Computed values

## PdTe2 (palladium telluride) (P-3m1, No. 164), under 1.5 GPa
GGA-PBE results
basal-plane resistivity scaling figure of merit (ρ_0λ): 12.44 10⁻¹⁶ Ω m²
ρ × λ parallel to the c axis: 14.13 10⁻¹⁶ Ω m²

## intermetallic Ag2CuAl (C2/c, No. 15)
r²SCAN results
volume per atom: 15.2 A^3/atom